PBEsol predicts that the band of the umbrella of CH3 bonded to N (3 modes per cell) at the reacting site after the step Si-H* + Hf(NEtMe)4 → Si-Hf(NEtMe)3* + HNEtMe on H-saturated Si(100)-2×1 (two H per dimer, one on each Si) (cell area 1.2 nm²) (remark: not checked against measurements; the product may have lower forms) has an IIR per cell (E ⊥ surface) of 3.7 km/mol.